Computed values

## Ti2CTe2 in I4/mmm
r²SCAN+SOC results
density of states N(E) averaged over approximately E<sub>F</sub> ± 0.4 eV: 0.676 states/eV per atom

## orthorhombic Ga<sub>4</sub>Pd<sub>4</sub>SrZr in Cmm2, Pt incorporated on the Pd sublattice (site 2 of 3), site fraction 1/12
GGA-PBE results
density of states N(E) averaged over approximately E<sub>F</sub> ± 0.4 eV: 0.593 states/eV per atom

## orthorhombic Hf<sub>3</sub>NZn in Cmcm
r2SCAN meta-GGA results
density of states N(E) averaged over approximately E<sub>F</sub> ± 0.4 eV: 0.537 states/eV per atom

## tetragonal B<sub>2</sub>CLuNi<sub>2</sub> in I4/mmm
r2SCAN meta-GGA results
remark: doubtful
density of states N(E) averaged over approximately E<sub>F</sub> ± 0.4 eV: 0.394 states/eV per atom

## tetragonal Cr<sub>2</sub>HfN<sub>8</sub>Ti<sub>5</sub> in I4/mmm
SCAN results
remark: not the ground state
density of states N(E) averaged over approximately E<sub>F</sub> ± 0.4 eV: 0.501 states/eV per atom
spin polarization P close to the Fermi level: -0.90 %
largest atomic spin magnetic moment: 0.376 Bohr magnetons

## hexagonal AsFeRe in P-62m
r2SCAN meta-GGA results
density of states N(E) averaged over approximately E<sub>F</sub> ± 0.4 eV: 0.655 states/eV per atom
spin polarization P close to the Fermi level: -6.58 %
largest atomic spin magnetic moment: 1.304 Bohr magnetons

## trigonal Al<sub>2</sub>Zn in P-3m1, (0001) biaxial strain ε = -3% (a {111} plane of the underlying cubic structure)
SCAN results
density of states N(E) averaged over approximately E<sub>F</sub> ± 0.4 eV: 0.336 states/eV per atom

## cubic C<sub>4</sub>TiZr<sub>3</sub> in Pm-3m
r2SCAN meta-GGA results
density of states N(E) averaged over approximately E<sub>F</sub> ± 0.4 eV: 0.140 states/eV per atom

## 6R-CaSi2 in R-3m
r2SCAN meta-GGA results
density of states N(E) averaged over approximately E<sub>F</sub> ± 0.4 eV: 0.148 states/eV per atom

## Hf2Zr2CN3 in R3m
r2SCAN meta-GGA results
density of states N(E) averaged over approximately E<sub>F</sub> ± 0.4 eV: 0.270 states/eV per atom

## covellite CuS in P63/mmc, neutral S vacancy (5-fold site), 36-atom cell
GGA-PBE results
density of states N(E) averaged over approximately E<sub>F</sub> ± 0.4 eV: 0.377 states/eV per atom

## trigonal MoS<sub>3</sub>SeTi in P3m1, neutral antisite Se on the S sublattice (site 2 of 3), cell size N<sub>atoms</sub> = 24
PBE+D3(BJ) results
remark: doubtful
density of states N(E) averaged over approximately E<sub>F</sub> ± 0.4 eV: 0.324 states/eV per atom